Calculations on tetragonal YbCu2Si2 [I4/mmm, no. 139] with r2SCAN yield a Drude plasma frequency calculated with r2SCAN of 4.73 eV, an electrical resistivity of a square nanowire 8 nm wide at 300 K (r2SCAN) of 18.0 μΩ·cm, a ρph(77 K) from Ziman's formula with r2SCAN of 1.16 μΩ·cm, a phonon-limited (1/ρ)(dρ/dT) at T = 300 K from r2SCAN of 0.39 % per K, a Drude relaxation time at 300 K (r2SCAN) of 26.1 fs and a ratio of the largest to the smallest principal resistivity calculated with r2SCAN of 1.24. With r2SCAN, we obtain for fluorite-type LuH2 [Fm-3m, no. 225] a Drude plasma frequency calculated with r2SCAN of 5.27 eV, an electrical resistivity of a square nanowire 8 nm wide at 300 K (r2SCAN) of 23.6 μΩ·cm, a ρph(77 K) from Ziman's formula with r2SCAN of 2.33 μΩ·cm, a phonon-limited (1/ρ)(dρ/dT) at T = 300 K from r2SCAN of 0.40 % per K, a Drude relaxation time at 300 K (r2SCAN) of 12.9 fs and a ratio of the largest to the smallest principal resistivity calculated with r2SCAN of 1. Calculations on tetragonal CaZnGeH [P4/nmm, no. 129] with r2SCAN yield a Drude plasma frequency calculated with r2SCAN of 4.73 eV, an electrical resistivity of a square nanowire 8 nm wide at 300 K (r2SCAN) of 30.2 μΩ·cm, a ρph(77 K) from Ziman's resistivity formula of 4.09 μΩ·cm, a phonon-limited (1/ρ)(dρ/dT) at T = 300 K from r2SCAN of 0.38 % per K, a Drude relaxation time at 300 K (r2SCAN) of 9.3 fs and a ratio of the largest to the smallest principal resistivity calculated with r2SCAN of 3.17. Calculations on La2PdSn4 [Amm2] with r2SCAN yield a Drude plasma frequency calculated with r2SCAN of 3.59 eV, an electrical resistivity of a square nanowire 8 nm wide at 300 K (r2SCAN) of 58.6 μΩ·cm, a ρph(77 K) from Ziman's formula with r2SCAN of 10.49 μΩ·cm, a phonon-limited (1/ρ)(dρ/dT) at T = 300 K from r2SCAN of 0.34 % per K, an electron mean free time in the Drude model at 300 K of 7.8 fs and a ratio of the largest to the smallest principal resistivity calculated with r2SCAN of 2.54. With r2SCAN, we obtain for cubic TiRh2Be [Fm-3m, no. 225] a Drude plasma frequency calculated with r2SCAN of 2.20 eV, a ρph(77 K) from Ziman's formula with r2SCAN of 1.23 μΩ·cm, a phonon-limited TCR at 300 K of 0.39 % per K, a Drude relaxation time at 300 K (r2SCAN) of 99.0 fs, a ratio of the largest to the smallest principal resistivity calculated with r2SCAN of 1 and a r2SCAN electron-phonon resistivity at 300 K in the lowest-resistivity direction of 10.22 μΩ·cm. Calculations on tetragonal Th4AlSn [I422, no. 97] with r2SCAN yield a Drude plasma frequency calculated with r2SCAN of 3.97 eV, an electrical resistivity of a square nanowire 8 nm wide at 300 K (r2SCAN) of 37.2 μΩ·cm, a ρph(77 K) from Ziman's formula with r2SCAN of 8.32 μΩ·cm, a phonon-limited TCR at 300 K of 0.34 % per K, a Drude relaxation time at 300 K (r2SCAN) of 7.9 fs and a ratio of the largest to the smallest principal resistivity calculated with r2SCAN of 1.86. Calculations on cubic HfRh2Be [Fm-3m, no. 225] with r2SCAN yield a Drude plasma frequency calculated with r2SCAN of 2.65 eV, an electrical resistivity of a square nanowire 8 nm wide at 300 K (r2SCAN) of 68.4 μΩ·cm, a ρph(77 K) from Ziman's formula with r2SCAN of 1.85 μΩ·cm, a phonon-limited (1/ρ)(dρ/dT) at T = 300 K from r2SCAN of 0.387 % per K, a Drude relaxation time at 300 K (r2SCAN) of 50.5 fs and a ratio of the largest to the smallest principal resistivity calculated with r2SCAN of 1. Calculations on trigonal Tl2Pd3AuSe6 [P-3m1, no. 164] with r2SCAN yield a Drude plasma frequency calculated with r2SCAN of 1.95 eV, an electrical resistivity of a square nanowire 8 nm wide at 300 K (r2SCAN) of 551.9 μΩ·cm, a ρph(77 K) from Ziman's formula with r2SCAN of 121.51 μΩ·cm, a phonon-limited (1/ρ)(dρ/dT) at T = 300 K from r2SCAN of 0.34 % per K, a Drude relaxation time at 300 K (r2SCAN) of 2.4 fs and a resistivity anisotropy ρ_max/ρ_min of 1.08.